First-principles data

[r²SCAN with the coupling to phonons] SrHg2In2 intermetallic (No. 139): r2SCAN Sommerfeld coefficient = 7.07 mJ/(mol K²)
[r²SCAN with the coupling to phonons] Li3In intermetallic (No. 225): r2SCAN Sommerfeld coefficient = 5.52 mJ/(mol K²)
[r²SCAN with the coupling to phonons] thorium technetium silicide ThTc2Si2 (No. 139): r2SCAN Sommerfeld coefficient = 18.94 mJ/(mol K²)
[r²SCAN with the coupling to phonons] ScCuCd intermetallic (No. 189): r2SCAN Sommerfeld coefficient = 7.75 mJ/(mol K²)
[r²SCAN with the coupling to phonons] PtAu2 (I4/mmm): r2SCAN Sommerfeld coefficient = 3.34 mJ/(mol K²)
[r²SCAN with the coupling to phonons] RuZn3 intermetallic (No. 194): r2SCAN Sommerfeld coefficient = 5.39 mJ/(mol K²)
[r²SCAN with the coupling to phonons] PtZnGe (P42/mmc): r2SCAN Sommerfeld coefficient = 4.85 mJ/(mol K²)
[r²SCAN with the coupling to phonons] calcium copper hydride CaCuH3 (No. 221): r2SCAN Sommerfeld coefficient = 0.51 mJ/(mol K²)